| Compound | System | Method | Remark | Result |
|---|---|---|---|---|
| clean AlN(10-10) surface | recoil ejection of Al from the surface, T = 0 K, cell area A = 0.93 nm², outward recoil ⊥ surface, Al bound to 3 substrate N atoms, height −0.21 Å relative to the topmost atom | r2SCAN meta-GGA | not checked against measurements | unrelaxed removal energy of neutral Al (all atoms fixed) 11.73 eV |
| bare monoclinic WO3(001) | ordered monolayer of the alcohol C8H18O (R-OH → RO* + H*, R = octyl, H* on a surface anion), 3.69 molecules per nm², 2 per cell | r2SCAN+rVV10 on rev-vdW-DF2 geometries | this kind of calculation missed its lab check; such changes were mostly too negative; protons moved, so the layer isn't quite the equation's product | coating-induced work function change Δφ from the vacuum level shift under flat-band conditions -1.83 eV |
| molecule of N2 occupying an interstice in an amorphous oxide of In and Ga in the atomic ratio 1:2 | adjacent to a void, where the charge 0 state is an N2 molecule with no metal bound to either N, Fermi energy at the conduction band edge, relative to gaseous N2 | HISS | a learned potential made the glass; not checked against measurements; without dispersion; one site in one model | E_form, charge state 0 1.40 eV |
| gaseous Ru(Me-amd)(CO) | name: carbonyl(N,N'-dimethylacetamidinato)ruthenium | r2SCAN-D4//ωB97X-D3(BJ) | - | electronic spin-state splitting E_quartet − E_doublet 0.27 eV |
| Cl substituting for Al at the coincidence interface of Al-terminated θ-CuAl2(001) with two sheets of graphene | most stable site, one solute atom per 1.08 nm², matched at 3:20 surface cells, rotated by 15°, graphene strained by 3.5% and -0.4% | r2SCAN+rVV10 | an idealized interface, with no sites tried inside the graphene | shortest Cl-Al distance from the solute 2.16 Å; atomic volume of the Cl solute (Voronoi) 23.7 Å³ |
| gaseous BiI | name: bismuth monoiodide | B2GP-PLYP-D3(BJ)//ωB97X-D3(BJ) | not checked against measurements; probably a little low, as the bonds to iodine come out too short | E(neutral) − E(anion) with both at the neutral equilibrium geometry 1.49 eV |
| TiN(111), with a full layer of NH in the places of the next N | Hf atom (in C6H18HfN3; bonded to 3 N, and to 3 N of the surface) of the adsorbed product of the step N-H* + Hf(NMe2)4 → N-Hf(NMe2)3* + HNMe2, coverage 1.08 per nm² | PBEsol ΔSCF on r2SCAN+rVV10 geometries | not checked against measurements; an idealized termination; the product may have lower forms; less sure for a transition metal in a compound | core-level Hf 4f7/2 binding-energy shift (relative to Hf bonded to 4 N in gaseous Hf(NMe2)4, after adding the adsorbate-free surface's work function) -2.12 eV |
| gaseous Nb(OMe) | name: methoxoniobium | r2SCAN-D4//ωB97X-D3(BJ) | not checked against measurements | vertical ionization potential 6.65 eV; adiabatic ionization energy (AIE) 6.21 eV; E(neutral) − E(anion) with both at the neutral equilibrium geometry 0.44 eV; electron affinity E(optimized neutral) − E(optimized anion) 0.47 eV; E(neutral) − E(anion) at the anion's equilibrium geometry 0.48 eV |